Within r2SCAN meta-GGA, high-temperature clinopyroxene CrLiSi₂O₆ is found to have a calculated least direct gap of 3.29 eV.
Within r2SCAN+U+rVV10, calcite-type vanadium(III) borate (R3̄c) is found to have a calculated least direct gap of 1.19 eV.
RbV2HSe2 (P4/mmm) was studied in HSE06 hybrid DFT, where its calculated least direct gap equals 2.05 eV and its density equals 4.66 g/cm³.
PtSnBr6 (R-3) was studied in HSE06 hybrid DFT, where its calculated least direct gap equals 1.83 eV.
Within HSE06 hybrid DFT, ReBe₄N₅ (I4̄) is found to have a calculated least direct gap of 3.16 eV.
Within HSE06 hybrid DFT, Ag2RaGeS4 (I-42m) is found to have a calculated least direct gap of 2.38 eV.
Within r2SCAN0, RaLiF₃ (P6₃/mmc) is found to have a calculated least direct gap of 10.88 eV, a density of 7.21 g/cm³ and an energy above competing phases of 15 meV/atom.
caesium platinide (P6₃/mmc) was studied in PBE0, where its calculated least direct gap equals 3.21 eV and its density equals 6.44 g/cm³.